Relaxed structures from a DFT study of SiH2I2 adsorbed on Si-terminated MnP-type RhSi(011) (axes b < a < c) precovered with 15.2 F per nm²

They can include metastable forms and reference structures, such as a clean host or a free molecule. Learned potentials proposed many of the starting structures, and made any amorphous part.

A slab (F24H2I2Rh48Si49), relaxed in rev-vdW-DF2 with the first 48 atoms held:
125
Lattice="13.2151 0 0 -5.5688 11.9845 0 0 0 25" pbc="T T F"
Si 12.645 1.027 6
Si 5.431 1.414 6
Si 7.949 4.023 6
Si 0.735 4.41 6
Si 3.253 7.019 6
Si 9.255 7.406 6
Si -1.443 10.016 6
Si 4.559 10.403 6
Rh 10.353 0.718 6.726
Rh 1.421 2.201 6.726
Rh 5.657 3.714 6.726
Rh 9.94 5.197 6.726
Rh 0.961 6.71 6.726
Rh 5.244 8.194 6.726
Rh -3.735 9.707 6.726
Rh 0.548 11.19 6.726
Rh 3.475 0.243 6.992
Rh 7.711 1.756 6.992
Rh -1.221 3.239 6.992
Rh 3.015 4.752 6.992
Rh 7.298 6.235 6.992
Rh -1.681 7.748 6.992
Rh 2.602 9.231 6.992
Rh 6.838 10.744 6.992
Si 3.701 2.543 7.718
Si 9.702 2.93 7.718
Si -0.995 5.539 7.718
Si 5.006 5.926 7.718
Si 7.524 8.535 7.718
Si 0.31 8.922 7.718
Si 2.828 11.531 7.718
Si -4.386 11.918 7.718
Si 0.161 2.173 8.795
Si 6.162 2.559 8.795
Si 8.68 5.169 8.795
Si 1.466 5.556 8.795
Si 3.984 8.165 8.795
Si -3.23 8.552 8.795
Si -0.712 11.161 8.795
Si 5.289 11.548 8.795
Rh 6.848 0.35 9.521
Rh 11.084 1.863 9.521
Rh 2.152 3.346 9.521
Rh 6.388 4.859 9.521
Rh -2.544 6.343 9.521
Rh 1.692 7.856 9.521
Rh 5.975 9.339 9.521
Rh -3.004 10.852 9.521
Rh -0.479 4.366 9.75
Rh 3.725 5.902 9.721
Rh -0.972 8.883 9.741
Rh 4.221 1.385 9.784
Rh 8.428 2.921 9.76
Rh 8.063 7.391 9.786
Rh 3.362 10.409 9.791
Rh 7.574 11.93 9.761
Si 5.759 7.063 10.446
Si 9.119 0.736 10.507
Si 1.951 1.117 10.503
Si 4.399 3.741 10.471
Si 10.476 4.095 10.453
Si -0.268 6.699 10.547
Si 8.265 9.727 10.489
Si 1.062 10.053 10.46
Si 5.445 0.316 11.622
Si 11.635 0.701 11.607
Si 6.927 3.623 11.604
Si 2.243 6.67 11.602
Si 0.82 3.479 11.662
Si 9.43 6.287 11.668
Si 4.665 9.379 11.683
Si -2.434 9.696 11.657
Rh 11.712 2.984 12.141
Rh 7.088 6.002 12.148
Rh 7.511 1.25 12.223
Rh 2.884 4.447 12.157
Rh -1.856 7.468 12.207
Rh 2.356 8.934 12.154
Rh 6.73 10.355 12.162
Rh -2.391 11.961 12.19
Rh 9.145 4.046 12.293
Rh 0.692 1.272 12.421
Rh 5.003 2.624 12.373
Rh 4.552 7.155 12.358
Rh 8.778 8.462 12.361
Rh -0.125 10.092 12.409
Rh 4.145 11.586 12.405
Rh 0.318 5.819 12.588
Si 6.516 8.171 13.223
Si 1.296 11.424 13.728
Si 1.242 7.713 13.837
F 7.924 11.254 13.872
Si 5.321 3.955 14.26
F 6.57 5.026 14.28
F 8.25 1.843 14.419
Si 1.441 2.288 14.39
F 11.384 2.613 14.378
Si -2.251 6.825 14.439
F -3.053 11.565 14.377
F 10.215 0.619 14.467
F 4.064 4.974 14.471
F 3.05 2.284 14.565
F 9.416 3.796 14.565
F -4.123 9.215 14.609
F 2.548 10.822 14.568
F 1.05 3.813 14.726
F -1.379 5.479 14.73
F 9.44 6.404 14.759
F 6.456 8.3 14.819
F 0.35 8.638 14.818
F 5.986 0.113 14.89
Si 9.832 2.199 14.887
F 2.18 6.952 14.905
Si -4.226 10.711 15.252
F 0.898 1.455 15.647
F 5.511 3.182 15.632
F -1.909 7.796 15.65
F 7.669 10.85 16.139
F 9.864 2.156 16.459
F -3.206 10.585 16.482
H 3.816 6.044 17.08
I 4.131 9.271 17.219
I 6.98 6.407 17.696
Si 4.602 6.97 17.936
H 4.239 6.852 19.37

A slab (F24H2I2Rh48Si49), relaxed in rev-vdW-DF2 with the first 48 atoms held:
125
Lattice="13.2151 0 0 -5.5688 11.9845 0 0 0 25" pbc="T T F"
Si 12.645 1.027 6
Si 5.431 1.414 6
Si 7.949 4.023 6
Si 0.735 4.41 6
Si 3.253 7.019 6
Si 9.255 7.406 6
Si -1.443 10.016 6
Si 4.559 10.403 6
Rh 10.353 0.718 6.726
Rh 1.421 2.201 6.726
Rh 5.657 3.714 6.726
Rh 9.94 5.197 6.726
Rh 0.961 6.71 6.726
Rh 5.244 8.194 6.726
Rh -3.735 9.707 6.726
Rh 0.548 11.19 6.726
Rh 3.475 0.243 6.992
Rh 7.711 1.756 6.992
Rh -1.221 3.239 6.992
Rh 3.015 4.752 6.992
Rh 7.298 6.235 6.992
Rh -1.681 7.748 6.992
Rh 2.602 9.231 6.992
Rh 6.838 10.744 6.992
Si 3.701 2.543 7.718
Si 9.702 2.93 7.718
Si -0.995 5.539 7.718
Si 5.006 5.926 7.718
Si 7.524 8.535 7.718
Si 0.31 8.922 7.718
Si 2.828 11.531 7.718
Si -4.386 11.918 7.718
Si 0.161 2.173 8.795
Si 6.162 2.559 8.795
Si 8.68 5.169 8.795
Si 1.466 5.556 8.795
Si 3.984 8.165 8.795
Si -3.23 8.552 8.795
Si -0.712 11.161 8.795
Si 5.289 11.548 8.795
Rh 6.848 0.35 9.521
Rh 11.084 1.863 9.521
Rh 2.152 3.346 9.521
Rh 6.388 4.859 9.521
Rh -2.544 6.343 9.521
Rh 1.692 7.856 9.521
Rh 5.975 9.339 9.521
Rh -3.004 10.852 9.521
Rh 3.724 5.902 9.72
Rh -0.972 8.883 9.74
Rh 4.221 1.386 9.784
Rh 8.428 2.92 9.76
Rh -0.479 4.366 9.75
Rh 8.063 7.39 9.784
Rh 3.363 10.409 9.791
Rh 7.574 11.93 9.761
Si 5.759 7.063 10.443
Si 9.119 0.736 10.508
Si 1.949 1.117 10.507
Si 4.399 3.741 10.47
Si 10.475 4.094 10.452
Si -0.267 6.699 10.549
Si 8.264 9.727 10.487
Si 1.062 10.054 10.459
Si 5.445 0.315 11.62
Si 11.636 0.699 11.607
Si 6.929 3.623 11.607
Si 2.241 6.671 11.602
Si 0.819 3.475 11.658
Si 9.431 6.285 11.667
Si 4.665 9.379 11.682
Si -2.434 9.698 11.658
Rh 11.712 2.983 12.141
Rh 7.088 6.002 12.146
Rh 7.51 1.249 12.223
Rh 2.883 4.445 12.154
Rh -1.855 7.468 12.206
Rh 2.356 8.936 12.152
Rh 6.732 10.352 12.164
Rh -2.389 11.963 12.192
Rh 9.147 4.045 12.294
Rh 0.691 1.27 12.428
Rh 5.004 2.624 12.373
Rh 4.55 7.153 12.353
Rh 8.777 8.46 12.357
Rh -0.125 10.092 12.408
Rh 4.145 11.585 12.404
Rh 0.321 5.818 12.593
Si 6.514 8.167 13.217
Si 1.284 11.43 13.73
Si 1.246 7.716 13.839
F 7.942 11.234 13.859
Si 5.309 3.958 14.259
F 6.551 5.038 14.296
F 8.247 1.832 14.425
Si 1.434 2.312 14.388
F 11.381 2.607 14.377
Si -2.254 6.813 14.434
F -3.048 11.583 14.419
F 10.214 0.611 14.462
F 4.043 4.97 14.456
F 3.042 2.289 14.568
F 9.411 3.786 14.568
F -4.136 9.202 14.601
F 2.532 10.822 14.571
F 1.066 3.853 14.69
F -1.383 5.465 14.72
F 9.436 6.393 14.743
F 6.456 8.277 14.818
F 0.337 8.636 14.811
F 5.973 0.118 14.892
Si 9.83 2.191 14.888
F 2.2 6.986 14.913
Si -4.196 10.693 15.26
F 5.494 3.197 15.639
F 0.871 1.521 15.658
F -1.915 7.776 15.653
F 7.718 10.925 16.15
F 9.867 2.142 16.46
F -3.176 10.482 16.479
H 4.924 6.465 16.622
I 4.292 9.58 17.251
Si 5.247 7.373 17.751
I 7.683 7.47 18.013
H 4.658 6.897 19.028

A slab (F24H2I2Rh48Si49), relaxed in rev-vdW-DF2 with the first 48 atoms held:
125
Lattice="13.2151 0 0 -5.5688 11.9845 0 0 0 25" pbc="T T F"
Si 12.645 1.027 6
Si 5.431 1.414 6
Si 7.949 4.023 6
Si 0.735 4.41 6
Si 3.253 7.019 6
Si 9.255 7.406 6
Si -1.443 10.016 6
Si 4.559 10.403 6
Rh 10.353 0.718 6.726
Rh 1.421 2.201 6.726
Rh 5.657 3.714 6.726
Rh 9.94 5.197 6.726
Rh 0.961 6.71 6.726
Rh 5.244 8.194 6.726
Rh -3.735 9.707 6.726
Rh 0.548 11.19 6.726
Rh 3.475 0.243 6.992
Rh 7.711 1.756 6.992
Rh -1.221 3.239 6.992
Rh 3.015 4.752 6.992
Rh 7.298 6.235 6.992
Rh -1.681 7.748 6.992
Rh 2.602 9.231 6.992
Rh 6.838 10.744 6.992
Si 3.701 2.543 7.718
Si 9.702 2.93 7.718
Si -0.995 5.539 7.718
Si 5.006 5.926 7.718
Si 7.524 8.535 7.718
Si 0.31 8.922 7.718
Si 2.828 11.531 7.718
Si -4.386 11.918 7.718
Si 0.161 2.173 8.795
Si 6.162 2.559 8.795
Si 8.68 5.169 8.795
Si 1.466 5.556 8.795
Si 3.984 8.165 8.795
Si -3.23 8.552 8.795
Si -0.712 11.161 8.795
Si 5.289 11.548 8.795
Rh 6.848 0.35 9.521
Rh 11.084 1.863 9.521
Rh 2.152 3.346 9.521
Rh 6.388 4.859 9.521
Rh -2.544 6.343 9.521
Rh 1.692 7.856 9.521
Rh 5.975 9.339 9.521
Rh -3.004 10.852 9.521
Rh -0.48 4.362 9.745
Rh 3.723 5.896 9.736
Rh 4.232 1.402 9.798
Rh 8.444 2.935 9.798
Rh 8.056 7.396 9.775
Rh -0.973 8.885 9.753
Rh 3.363 10.409 9.8
Rh 7.572 11.927 9.755
Si 5.75 7.066 10.442
Si 9.108 0.737 10.501
Si 1.961 1.106 10.502
Si 4.404 3.744 10.522
Si 10.489 4.089 10.469
Si -0.266 6.701 10.53
Si 8.267 9.731 10.493
Si 1.056 10.06 10.488
Si 5.478 0.363 11.641
Si 11.64 0.696 11.593
Si 0.817 3.433 11.636
Si 6.937 3.636 11.613
Si 9.418 6.334 11.602
Si 2.242 6.706 11.61
Si 4.671 9.367 11.666
Si -2.403 9.671 11.673
Rh 7.098 6.018 12.137
Rh 7.523 1.298 12.221
Rh 11.732 2.964 12.159
Rh 2.849 4.462 12.169
Rh -1.836 7.406 12.223
Rh 2.346 8.97 12.188
Rh 6.745 10.364 12.171
Rh -2.36 11.937 12.185
Rh 9.17 4.119 12.323
Rh 0.744 1.229 12.431
Rh 4.549 7.145 12.36
Rh 8.781 8.463 12.364
Rh 4.141 11.58 12.392
Rh 5.02 2.701 12.466
Rh 0.323 5.794 12.54
Rh -0.104 10.145 12.457
Si 6.503 8.181 13.205
Si 1.061 7.769 13.779
Si 1.303 11.552 13.777
F 7.969 11.137 13.875
F 10.257 0.49 14.271
Si 1.835 2.185 14.254
Si 5.412 4.135 14.276
F 6.802 5.016 14.313
F 9.865 5.163 14.258
Si -2.108 6.276 14.268
F 3.421 1.84 14.403
F 11.416 2.526 14.416
F 1.938 3.818 14.392
F 4.329 5.341 14.442
F 8.711 2.269 14.48
F -3 11.4 14.523
F 8.971 9.053 14.637
F 2.485 10.845 14.636
F -0.886 5.274 14.705
F -0.038 8.544 14.705
F 6.383 8.304 14.802
F 5.983 0.229 14.943
F 2.003 7.129 14.922
Si 10.114 1.949 15.287
Si -4.138 10.527 15.324
F 1.171 1.745 15.632
F -2.427 7.096 15.589
F 5.428 3.391 15.678
F 10.037 3.282 16.197
F 7.88 11.066 16.214
F 10.213 0.943 16.523
F -3.151 10.106 16.514
H 4.404 6.409 16.881
I 4.631 9.594 17.454
I 7.542 6.751 17.649
Si 5.138 7.231 17.877
H 4.741 6.906 19.27

A slab (F24H2I2Rh48Si49), relaxed in rev-vdW-DF2 with the first 48 atoms held:
125
Lattice="13.2151 0 0 -5.5688 11.9845 0 0 0 25" pbc="T T F"
Si 12.645 1.027 6
Si 5.431 1.414 6
Si 7.949 4.023 6
Si 0.735 4.41 6
Si 3.253 7.019 6
Si 9.255 7.406 6
Si -1.443 10.016 6
Si 4.559 10.403 6
Rh 10.353 0.718 6.726
Rh 1.421 2.201 6.726
Rh 5.657 3.714 6.726
Rh 9.94 5.197 6.726
Rh 0.961 6.71 6.726
Rh 5.244 8.194 6.726
Rh -3.735 9.707 6.726
Rh 0.548 11.19 6.726
Rh 3.475 0.243 6.992
Rh 7.711 1.756 6.992
Rh -1.221 3.239 6.992
Rh 3.015 4.752 6.992
Rh 7.298 6.235 6.992
Rh -1.681 7.748 6.992
Rh 2.602 9.231 6.992
Rh 6.838 10.744 6.992
Si 3.701 2.543 7.718
Si 9.702 2.93 7.718
Si -0.995 5.539 7.718
Si 5.006 5.926 7.718
Si 7.524 8.535 7.718
Si 0.31 8.922 7.718
Si 2.828 11.531 7.718
Si -4.386 11.918 7.718
Si 0.161 2.173 8.795
Si 6.162 2.559 8.795
Si 8.68 5.169 8.795
Si 1.466 5.556 8.795
Si 3.984 8.165 8.795
Si -3.23 8.552 8.795
Si -0.712 11.161 8.795
Si 5.289 11.548 8.795
Rh 6.848 0.35 9.521
Rh 11.084 1.863 9.521
Rh 2.152 3.346 9.521
Rh 6.388 4.859 9.521
Rh -2.544 6.343 9.521
Rh 1.692 7.856 9.521
Rh 5.975 9.339 9.521
Rh -3.004 10.852 9.521
Rh 3.725 5.899 9.743
Rh 8.044 7.385 9.747
Rh 7.56 11.913 9.728
Rh 4.23 1.396 9.77
Rh 8.449 2.941 9.798
Rh -0.474 4.359 9.752
Rh -0.972 8.888 9.757
Rh 3.361 10.404 9.8
Si 9.096 0.734 10.496
Si 1.944 1.115 10.5
Si 4.396 3.742 10.482
Si 10.495 4.096 10.473
Si -0.263 6.699 10.527
Si 5.748 7.068 10.467
Si 8.277 9.711 10.492
Si 1.061 10.052 10.487
Si 5.499 0.354 11.62
Si 11.586 0.691 11.556
Si 6.957 3.662 11.62
Si 9.426 6.371 11.608
Si 2.278 6.662 11.628
Si 0.82 3.37 11.672
Si 4.673 9.353 11.663
Si -2.394 9.699 11.718
Rh 6.741 10.373 12.137
Rh 7.531 1.313 12.22
Rh 11.722 2.947 12.156
Rh 2.857 4.404 12.173
Rh 7.12 6.04 12.152
Rh -1.815 7.416 12.231
Rh 2.342 8.931 12.186
Rh -2.34 11.976 12.162
Rh 9.181 4.14 12.325
Rh 0.675 1.119 12.4
Rh 5.026 2.668 12.391
Rh 4.596 7.171 12.418
Rh 8.824 8.5 12.392
Rh 4.128 11.567 12.386
Rh 0.329 5.755 12.516
Rh -0.093 10.146 12.457
Si 6.576 8.221 13.264
F 7.691 11.367 13.693
Si 1.041 7.727 13.764
Si 1.297 11.568 13.764
Si 5.336 4.058 14.241
F 10.255 0.478 14.255
Si 1.771 1.789 14.31
F 9.872 5.167 14.261
Si -2.104 6.284 14.268
F 11.386 2.533 14.399
F 2.373 3.308 14.409
F 6.757 4.865 14.365
F 4.311 5.325 14.377
F 3.1 0.867 14.538
F 8.689 2.232 14.498
F 2.501 10.851 14.588
F -0.89 5.296 14.743
F -0.028 8.537 14.701
F 1.946 7.041 14.913
F 6.61 8.293 14.871
F 6.006 0.23 14.958
F -3.904 9.521 15.079
Si 10.106 1.926 15.283
F 0.918 1.635 15.64
F 5.196 3.259 15.607
F -2.452 7.121 15.577
F 10.02 3.251 16.204
F 10.241 0.911 16.509
Si -4.258 10.017 16.544
F 7.519 10.645 16.572
F -3.193 11.102 16.949
H 3.38 5.985 17.046
I 4.036 9.173 17.106
F 9.033 8.8 17.533
I 6.537 6.058 17.803
Si 4.216 6.859 17.907
H 3.783 6.827 19.326

A slab (F24Rh48Si48), relaxed in rev-vdW-DF2 with the first 48 atoms held:
120
Lattice="13.2151 0 0 -5.5688 11.9845 0 0 0 25" pbc="T T F"
Si 12.645 1.027 6
Si 5.431 1.414 6
Si 7.949 4.023 6
Si 0.735 4.41 6
Si 3.253 7.019 6
Si 9.255 7.406 6
Si -1.443 10.016 6
Si 4.559 10.403 6
Rh 10.353 0.718 6.726
Rh 1.421 2.201 6.726
Rh 5.657 3.714 6.726
Rh 9.94 5.197 6.726
Rh 0.961 6.71 6.726
Rh 5.244 8.194 6.726
Rh -3.735 9.707 6.726
Rh 0.548 11.19 6.726
Rh 3.475 0.243 6.992
Rh 7.711 1.756 6.992
Rh -1.221 3.239 6.992
Rh 3.015 4.752 6.992
Rh 7.298 6.235 6.992
Rh -1.681 7.748 6.992
Rh 2.602 9.231 6.992
Rh 6.838 10.744 6.992
Si 3.701 2.543 7.718
Si 9.702 2.93 7.718
Si -0.995 5.539 7.718
Si 5.006 5.926 7.718
Si 7.524 8.535 7.718
Si 0.31 8.922 7.718
Si 2.828 11.531 7.718
Si -4.386 11.918 7.718
Si 0.161 2.173 8.795
Si 6.162 2.559 8.795
Si 8.68 5.169 8.795
Si 1.466 5.556 8.795
Si 3.984 8.165 8.795
Si -3.23 8.552 8.795
Si -0.712 11.161 8.795
Si 5.289 11.548 8.795
Rh 6.848 0.35 9.521
Rh 11.084 1.863 9.521
Rh 2.152 3.346 9.521
Rh 6.388 4.859 9.521
Rh -2.544 6.343 9.521
Rh 1.692 7.856 9.521
Rh 5.975 9.339 9.521
Rh -3.004 10.852 9.521
Rh -0.479 4.366 9.75
Rh 3.725 5.901 9.721
Rh -0.972 8.883 9.74
Rh 4.221 1.385 9.784
Rh 8.428 2.921 9.759
Rh 8.062 7.391 9.787
Rh 3.363 10.409 9.789
Rh 7.574 11.929 9.761
Si 5.759 7.063 10.446
Si 9.118 0.736 10.506
Si 1.949 1.117 10.507
Si 4.4 3.74 10.47
Si 10.476 4.094 10.452
Si -0.267 6.699 10.548
Si 8.264 9.727 10.49
Si 1.06 10.055 10.456
Si 5.449 0.317 11.625
Si 11.639 0.698 11.606
Si 6.928 3.625 11.606
Si 2.241 6.671 11.601
Si 0.819 3.474 11.656
Si 9.427 6.286 11.666
Si 4.667 9.376 11.68
Si -2.435 9.697 11.659
Rh 11.711 2.981 12.14
Rh 2.357 8.939 12.147
Rh 7.515 1.247 12.226
Rh 2.882 4.445 12.154
Rh 7.086 6.003 12.15
Rh -1.86 7.467 12.202
Rh 6.731 10.351 12.166
Rh -2.387 11.963 12.19
Rh 9.146 4.045 12.292
Rh 0.692 1.271 12.429
Rh 5.006 2.626 12.373
Rh 4.549 7.155 12.356
Rh 8.773 8.459 12.361
Rh -0.122 10.093 12.407
Rh 4.145 11.582 12.401
Rh 0.318 5.819 12.59
Si 6.508 8.171 13.239
Si 1.325 11.402 13.728
Si 1.238 7.718 13.829
F 7.955 11.243 13.847
Si 5.312 3.962 14.261
F 6.56 5.034 14.294
F 10.214 0.615 14.445
F 8.246 1.834 14.413
Si 1.434 2.321 14.386
F 11.383 2.609 14.372
Si -2.262 6.813 14.431
F -3.038 11.591 14.408
F 4.051 4.978 14.452
F 3.043 2.302 14.554
F 9.411 3.788 14.557
F -4.128 9.209 14.593
F 2.558 10.788 14.583
F 1.061 3.861 14.684
F -1.391 5.462 14.705
F 9.429 6.397 14.745
F 6.433 8.291 14.837
F 0.326 8.644 14.792
F 6.007 0.102 14.878
Si 9.83 2.192 14.881
F 2.196 7 14.905
Si -4.185 10.7 15.255
F 5.495 3.186 15.63
F -1.91 7.777 15.643
F 0.878 1.527 15.655
F 7.728 10.931 16.138
F 9.864 2.144 16.45
F -3.163 10.491 16.469
